DFT results

* elemental ruthenium (space group #194), (0001) cleavage through a layer of substitutional Mn on Ru sites, Mn coverage 3.95 atoms nm⁻² or 1 per 4 primitive 1×1 cells, no net cell charge, cleavage through a 2.13 Å interlayer gap: PBEsol on rescaled r²SCAN geometries (remark: the same calculation in r2SCAN missed its lab check) change in the relaxed work of separation per Mn atom (its segregation energy from the crystal to the new surface, negative if it embrittles) -0.10 eV, relative change in the relaxed work of separation (from the pure crystal's) -1.0 %